| crystal | space group | method | bulk modulus [GPa] |
|---|---|---|---|
| Mg2AgZn | Fm-3m | PBE | 57 |